Crystal	Space group	Theory	Result
tetragonal Ba2LaRh	P4/nmm	r²SCAN	Ba–Rh nearest-neighbor distance 2.91 Å; La–Rh nearest-neighbor distance 2.91 Å; Ba–Ba nearest-neighbor distance 4.19 Å
CaFeHf2N4	Cmcm	r²SCAN	Fe–N nearest-neighbor distance 1.90 Å; Hf–N nearest-neighbor distance 2.11 Å; Ca–N nearest-neighbor distance 2.44 Å
CsSb2O4(PO4)	C2/m	r²SCAN	P–O nearest-neighbor distance 1.51 Å; Sb–O nearest-neighbor distance 1.93 Å; Cs–O nearest-neighbor distance 3.08 Å
orthorhombic CdO3Pb	Pnma	r²SCAN	Pb–O nearest-neighbor distance 2.15 Å; Cd–O nearest-neighbor distance 2.24 Å
LaAl2B28	P1	r²SCAN	B–B nearest-neighbor distance 1.73 Å; Al–B nearest-neighbor distance 2.03 Å; La–B nearest-neighbor distance 2.53 Å
monoclinic C5H8BrCuF2NO2	P2_1/m	r²SCAN+rVV10	H–O nearest-neighbor distance 0.98 Å; H–C nearest-neighbor distance 1.08 Å; N–C nearest-neighbor distance 1.34 Å; C–C nearest-neighbor distance 1.38 Å; H–F nearest-neighbor distance 1.67 Å; Cu–F nearest-neighbor distance 1.88 Å
triclinic AgCl8H2Np	P-1	r²SCAN+rVV10	H–Cl nearest-neighbor distance 1.30 Å; Np–Cl nearest-neighbor distance 2.51 Å; Ag–Cl nearest-neighbor distance 2.66 Å
trigonal CeCoH8Li2	P-3m1	r²SCAN	Co–H nearest-neighbor distance 1.52 Å; Li–H nearest-neighbor distance 2.02 Å; Ce–H nearest-neighbor distance 2.46 Å
tetragonal Ba3In2	P4_32_12	r²SCAN	In–In nearest-neighbor distance 2.91 Å; Ba–In nearest-neighbor distance 3.53 Å; Ba–Ba nearest-neighbor distance 3.78 Å
tetragonal As3La2Ni4P	P-4m2	r²SCAN	Ni–As nearest-neighbor distance 2.34 Å; Ni–P nearest-neighbor distance 2.34 Å; La–As nearest-neighbor distance 3.14 Å
monoclinic BiPSr2Zn	P2_1/m	r²SCAN+rVV10	Zn–P nearest-neighbor distance 2.25 Å; Zn–Bi nearest-neighbor distance 2.73 Å; Sr–P nearest-neighbor distance 2.94 Å
hexagonal AlCTaZr	P-6m2	r²SCAN	Ta–C nearest-neighbor distance 2.19 Å; Zr–C nearest-neighbor distance 2.28 Å; Ta–Al nearest-neighbor distance 2.86 Å; Zr–Al nearest-neighbor distance 3.01 Å
triclinic CoLu2O14S2Te2	P-1	r²SCAN+U	S–O nearest-neighbor distance 1.47 Å; Te–O nearest-neighbor distance 1.88 Å; Co–O nearest-neighbor distance 2.05 Å; Lu–O nearest-neighbor distance 2.20 Å
rhombohedral IrRh3Y2	R-3m	r²SCAN	Rh–Rh nearest-neighbor distance 2.65 Å; Rh–Ir nearest-neighbor distance 2.66 Å; Y–Ir nearest-neighbor distance 3.11 Å
orthorhombic Ca3Cu2	Cmc2_1	r²SCAN+rVV10	Cu–Cu nearest-neighbor distance 2.45 Å; Ca–Cu nearest-neighbor distance 2.94 Å
trigonal Br2SiY2	P-3m1	r²SCAN+rVV10	Y–Si nearest-neighbor distance 2.85 Å; Y–Br nearest-neighbor distance 2.95 Å